Computed values

| crystal | space group | system | functional | remark | mean F–Ga distance (defect F to 3 Ga neighbours) [angstrom] |
|---|---|---|---|---|---|
| wurtzite GaN | P63mc | interstitial F, charge -1, C3v symmetry | PBEsol at r2SCAN's lattice | further local modes may be missing | 1.990 |